DFT results

BaSF in Cmce by r2SCAN -> magnetic moment 0.0 Bohr magnetons per atom
Ra6Sr7H26 in C2/m by r2SCAN -> magnetic moment 0.0 Bohr magnetons per atom
VMo2O6 in P42/mnm by r²SCAN+U -> magnetic moment 0.6 Bohr magnetons per atom
NdNiAl4 in Cmcm by r2SCAN (remark: 4f moments left out) -> magnetic moment 0.0 Bohr magnetons per atom
C20H19O4NS in P1 by r²SCAN+D4 -> magnetic moment 0.0 Bohr magnetons per atom
Ti3Ta2C4 in P-3m1 by r2SCAN -> magnetic moment 0.0 Bohr magnetons per atom
CaCu6As4 in I4/mmm by r2SCAN -> magnetic moment 0.0 Bohr magnetons per atom
YU2O6 in Immm by r2SCAN (remark: the magnetic order is undecided) -> magnetic moment 0.3 Bohr magnetons per atom
Hf3GeO8 in I-42m by HSE06 -> magnetic moment 0.0 Bohr magnetons per atom
Mg7Pt2Au2 in Imm2 by r2SCAN -> magnetic moment 0.0 Bohr magnetons per atom
Rb2GeTe4 in P21/c by HSEsol -> magnetic moment 0.0 Bohr magnetons per atom
Hf3TiN4 in R-3m by r2SCAN -> magnetic moment 0.0 Bohr magnetons per atom